Simulation summary

[rev-vdW-DF2] substitutional Nb at a top-layer Si site of the Si-terminated ZrSi2(021) surface, axes c < a < b: vertical position of Nb above the clean surface's outermost atoms = 0.26 Å, off-centre displacement of the niobium atom = 0.30 Å, Nb–Si nearest-neighbour distance = 2.52 Å, Nb–Zr nearest-neighbour distance = 2.92 Å, Bader charge on Nb = -0.07 e, maximal displacement magnitude among host atoms = 0.12 Å
[rev-vdW-DF2] niobium replacing one silicon atom 2.8 Å beneath the C54-phase TiSi2(131) surface terminated by silicon and titanium, axes a < b < c: vertical position of Nb above the clean surface's outermost atoms = -2.97 Å, off-centre displacement of the niobium atom = 0.24 Å, Nb–Si nearest-neighbour distance = 2.63 Å, Nb–Ti nearest-neighbour distance = 2.64 Å, Bader charge on Nb = 0.35 e, maximal displacement magnitude among host atoms = 0.23 Å